{"formula": "copper", "sg": "Fm-3m, #225", "case": "interstitial N paired with Ir substituting for Cu, 108-site supercell, 4.07 Å apart, sharing 1 host neighbour, N beside 6 Cu", "xc": "r²SCAN", "shortest N-Cu distance [Å]": 1.90}